{"compound": "Fe2AgGa3", "space_group": "P4/mmm", "system": "spins ferromagnetic", "method": "LDA", "density of states within about 0.4 eV of the Fermi level [states/eV per atom]": 0.856, "spin polarisation near the Fermi level [%]": -25.48, "largest spin moment on one atom [μB]": 0.365}
{"compound": "LuNi₂Ge₂", "space_group": "I4/mmm, #139", "method": "HSE06", "density of states within about 0.4 eV of the Fermi level [states/eV per atom]": 0.438}
{"compound": "Co₆BSnPb", "space_group": "P4₂/mmc, #131", "method": "PBEsol", "density of states within about 0.4 eV of the Fermi level [states/eV per atom]": 1.287, "spin polarisation near the Fermi level [%]": -28.22, "largest spin moment on one atom [μB]": 0.474, "energy relative to the F-43m order [meV/atom]": -3.196}
{"compound": "TaWO₅", "space_group": "C2/c, #15", "system": "in the VWO₅ lattice", "method": "r2SCAN", "density of states within about 0.4 eV of the Fermi level [states/eV per atom]": 0.384}
{"compound": "HfTiCr₄", "space_group": "Pmma, #51", "system": "-3% uniaxial deformation along [100]", "method": "vdW-DF3-opt2", "density of states within about 0.4 eV of the Fermi level [states/eV per atom]": 0.732}
{"compound": "MgNi₂", "space_group": "Pnma, #62", "method": "HSE12s", "density of states within about 0.4 eV of the Fermi level [states/eV per atom]": 0.450}
{"compound": "AsO2", "space_group": "Pmna", "method": "r²SCAN+D3(BJ)", "density of states within about 0.4 eV of the Fermi level [states/eV per atom]": 0.023}
{"compound": "HfScCu₂Si₂", "space_group": "P2₁/m, #11", "system": "+2.4% equibiaxial strain in (100)", "method": "r2SCAN", "density of states within about 0.4 eV of the Fermi level [states/eV per atom]": 0.415, "mean in-plane stress, positive in tension [GPa]": 6.593}
{"compound": "Mn4NO", "space_group": "I41md", "method": "PBEsol+SOC", "remark": "not the ground state", "density of states within about 0.4 eV of the Fermi level [states/eV per atom]": 0.962, "largest spin moment on one atom [μB]": 2.496, "largest orbital moment on one atom, in size [μB]": 0.016}
{"compound": "C12H8N2Te4", "space_group": "P-1", "system": "+2% biaxial strain in the (001) plane, other dimensions held", "method": "MS0", "density of states within about 0.4 eV of the Fermi level [states/eV per atom]": 0.082}
{"compound": "Pd₅Si₂", "space_group": "C2/c, #15", "method": "r²SCAN-L", "density of states within about 0.4 eV of the Fermi level [states/eV per atom]": 0.325}
{"compound": "FeIrZn₄", "space_group": "C2/m, #12", "method": "PBEsol", "density of states within about 0.4 eV of the Fermi level [states/eV per atom]": 0.540, "shear modulus (Hill average) [GPa]": 68.66, "Young's modulus (Hill average) [GPa]": 180.6, "highest zone-centre vibration of the computed cell [cm⁻¹]": 260.8, "largest spin moment on one atom [μB]": 2.541, "Poisson's ratio (Hill average)": 0.315}
{"compound": "Y₅Pb₂O₁₂", "space_group": "C2/m, #12", "method": "BEEF-vdW", "density of states within about 0.4 eV of the Fermi level [states/eV per atom]": 0.830}
{"compound": "PdNi₅Te₆Se₂", "space_group": "R3m, #160", "method": "GAM", "density of states within about 0.4 eV of the Fermi level [states/eV per atom]": 0.634}
{"compound": "La₂BiTe", "space_group": "Cmme, #67", "method": "PBEsol", "density of states within about 0.4 eV of the Fermi level [states/eV per atom]": 0.524, "shear modulus (Hill average) [GPa]": 28.26, "Young's modulus (Hill average) [GPa]": 72.78, "highest zone-centre vibration of the computed cell [cm⁻¹]": 141.4, "energy relative to the I41/amd order [meV/atom]": 1.919, "Poisson's ratio (Hill average)": 0.288}
{"compound": "CuZnS₂O₈", "space_group": "C2/m, #12", "system": "+2.25% (001) biaxial strain, out-of-plane dimension fixed", "method": "PBEsol", "density of states within about 0.4 eV of the Fermi level [states/eV per atom]": 0.196, "spin polarisation near the Fermi level [%]": -63.82, "largest spin moment on one atom [μB]": 0.630, "energy relative to the unstrained cell [meV/atom]": 6.468, "mean in-plane stress, positive in tension [GPa]": 3.924}